- InAlPSb (Pmm2), -2% biaxial strain in the (001) plane: revPBE+D3(BJ) (remark: without LO-TO splitting) maximum zone-center phonon frequency (no LO-TO splitting) 402 cm-1
- ordered In₀.₅Ga₀.₅Sb (#156), under biaxial strain of +2% in the (0001) plane: PET-OMat-S+D3(BJ) (machine-learned potential) (remark: without LO-TO splitting) maximum zone-center phonon frequency (no LO-TO splitting) 196 cm-1
- ordered Hf₀.₂₅Zr₀.₅Ti₀.₂₅S₂ (#111): GGA-PBE (remark: without LO-TO splitting) maximum zone-center phonon frequency (no LO-TO splitting) 372 cm-1
- Cr₂Tl (#139), +0.5% [001] uniaxial strain: DFT-LDA (remark: without LO-TO splitting) maximum zone-center phonon frequency (no LO-TO splitting) 340 cm-1
- CoCuIn (#156): SevenNet-l3i5 (machine-learned potential) (remark: without LO-TO splitting) maximum zone-center phonon frequency (no LO-TO splitting) 194 cm-1
- HfGe₂SiO₈ (#10): SevenNet-l3i5 (machine-learned potential) (remark: without LO-TO splitting) maximum zone-center phonon frequency (no LO-TO splitting) 841 cm-1
- InGaS2 (P4/mmm): PET-MAD-S 1.6 (machine-learned potential) (remark: without LO-TO splitting) maximum zone-center phonon frequency (no LO-TO splitting) 234 cm-1
- Mg3GeO4 (Cm): rev-vdW-DF2 (remark: without LO-TO splitting) maximum zone-center phonon frequency (no LO-TO splitting) 602 cm-1
- lutetium orthotantalate (LuTaO₄) (#115), pressurized to 15 GPa: GGA-PBE (remark: without LO-TO splitting) maximum zone-center phonon frequency (no LO-TO splitting) 701 cm-1
- MoFeCo₃Cu₃ (#115): MACE-MPA-0 (machine-learned potential) (remark: without LO-TO splitting) maximum zone-center phonon frequency (no LO-TO splitting) 242 cm-1
- YNbC₂ (#166): PET-MAD-S 1.6 (machine-learned potential) (remark: without LO-TO splitting) maximum zone-center phonon frequency (no LO-TO splitting) 630 cm-1
- titanium(III) nitride (TiN): GGA-PBE (remark: without LO-TO splitting) maximum zone-center phonon frequency (no LO-TO splitting) 505 cm-1
- CrFeB₈ (#10): MACE-MPA-0 (machine-learned potential) (remark: without LO-TO splitting) maximum zone-center phonon frequency (no LO-TO splitting) 839 cm-1
- Al₃As₂Sb (#44): MACE-MPA-0 (machine-learned potential) (remark: without LO-TO splitting) maximum zone-center phonon frequency (no LO-TO splitting) 325 cm-1
- HfTiC (#160): PET-MAD-S 1.6 (machine-learned potential) (remark: without LO-TO splitting) maximum zone-center phonon frequency (no LO-TO splitting) 570 cm-1
- In₂AlAs₃ (#119), under biaxial strain of -2.4% in the (110) plane: r²SCAN (remark: without LO-TO splitting) maximum zone-center phonon frequency (no LO-TO splitting) 353 cm-1